Formula & Symmetry & Case & Theory & Remark & Result \\
\hline
WMo2Cr & P4/mmm & (110) surface, 4.3 Å film & SevenNet-0 (machine-learned potential) & - & surface energy σ 2.6 J m⁻² \\
CrIrNi(010) & P21/m & d_slab = 10.4 Å & HSE06 & - & electronic DOS in a window of about ±0.2 eV centered on the Fermi energy 0.507 states/eV per atom \\
La5RuSn2(010) & Pbam & d_slab = 18.7 Å & r2SCAN & - & work function 2.8 eV \\
YbRu2P2 & I4/mmm & neutral Yb vacancy, 25-atom cell, from the pure elements & MACE-MPA-0 (machine-learned potential) & - & energy of formation 3.3 eV \\
B5P2AsSb2 & C2 & - & PET-MAD-S 1.6 (machine-learned potential) & - & formation energy 0.0 eV/atom \\
SrCu7O12 & Im-3 & neutral O vacancy, 40-atom cell, from the pure elements & HSE06 & doubtful: it includes the strain energy of another functional's geometry & energy of formation -0.2 eV \\
CaYAgAl & F-43m & neutral Ag vacancy, 32-atom cell & HSE12 & - & electronic DOS in a window of about ±0.4 eV centered on the Fermi energy 0.413 states/eV per atom \\
Ti3TaSn2(10-10) & P-3m1 & d_slab = 16.1 Å & r2SCAN & - & electronic DOS in a window of about ±0.2 eV centered on the Fermi energy 0.815 states/eV per atom \\
Hf2Nb2C3 & P-1 & - & HSE06 & - & electronic DOS in a window of about ±0.4 eV centered on the Fermi energy 0.254 states/eV per atom \\
Li4SrAs2 & R-3m & - & HISS & - & theoretical minimum direct band gap 2.470 eV; hole eff. mass (directional harmonic avg.) 0.376 m_e \\
Cd2ZnSe3 & - & thin film exposing the (110) face, film thickness ca. 8 Å, Miller–Bravais indices {21-30} in the hexagonal parent, Te substitution at the outermost Se positions & vdW-DF2 & - & E_vac − E_CBM 4.4 eV \\
CaNi2O5(100) & Pmmn & d_slab = 7.2 Å & HSE06 & - & theoretical energy band gap 2.1 eV \\
CoCrFeO4 & Imma & nickel at the iron position (Ni_Fe), substituted fraction x = 1/4 & r2SCAN & not the ground state & ΔE_sub 1.6 eV \\
Ge3Si & Pmma & Sb substituting for Ge (site 1 of 3), 1 in 24 & r2SCAN+SOC & - & theoretical largest Eg near the Fermi energy 0.397 eV; theoretical energy gap between occupied and unoccupied states 0.000 eV \\
NbPtS2Se2 & Cm & - & r2SCAN+D3(BJ) & - & unit cell dimension a 13.12 Å; b lattice parameter 3.504 Å; unit cell dimension c 6.001 Å; theoretical density 6.865 g/cm3; mean nearest-neighbor separation 2.430 Å; average bond length from Se to its 3 closest atoms 2.598 Å \\
Rh4Co & R-3m & - & PBEsol & - & lowest optical-branch frequency at the BZ center (negative for an imaginary mode) 85.04 1/cm \\
Ga2Se2Te & I41md & Ti substituting for Ga, 1 in 16 & r2SCAN & - & ΔE_sub -0.4 eV \\
K2NiF4-type Ca2GeO4 & I4/mmm & - & HSE06 & - & theoretical energy band gap 5.1 eV \\
Sr2AsCl & R-3m & (11-20) surface, 8.9 Å film & HSE06 & - & ionisation energy 3.9 eV \\
Sc8AgGa2 & C2/m & (110) surface, 13.3 Å film & PBEsol & - & electronic DOS in a window of about ±0.2 eV centered on the Fermi energy 1.298 states/eV per atom \\
RbAuS2(100) & P4/mbm & d_slab = 15.3 Å & r2SCAN+SOC & - & E_vac − E_CBM 4.4 eV \\
CrRh5(10-10) & P-62m & d_slab = 8.0 Å & r2SCAN & - & electronic DOS in a window of about ±0.2 eV centered on the Fermi energy 1.500 states/eV per atom \\
LaScNi4 & P6/mmm & - & BEEF-vdW & - & mean atomic volume 17 Å^3/atom \\
ZnGa2S2Te2 & P1 & neutral zinc vacancy (V_Zn), 35-atom simulation cell & HSE06 & - & theoretical largest Eg near the Fermi energy 1.159 eV; theoretical energy gap between occupied and unoccupied states 1.009 eV \\